Calculated properties

r2SCAN+rVV10//rev-vdW-DF2 predicts that Ru(dmbd)(CO)2 adsorbed on Ru(10-15) (dmbd: 2,3-dimethylbutadiene) (remark: the same calculation in rev-vdW-DF2 missed its lab check; a bond is so stretched that an adsorbate may be little more than its pieces) has a formation energy (against Ru(s), CH4(g), H2O(g) and H2(g)) of 5.17 eV.
RPBE//rev-vdW-DF2 gives MoF2 on the (110) surface of molybdenum precovered with 6.2 oxygen atoms per nm² (1.12 nm² cell) (remark: the same calculation in rev-vdW-DF2 missed its lab check on clean surfaces; the layer rearranges into a higher form than its reference, and a lower one may exist) a formation energy (against Mo(s), HF(g) and H2(g)) of -0.39 eV and a change in adsorption energy from the clean surface (positive if weaker) of 1.03 eV.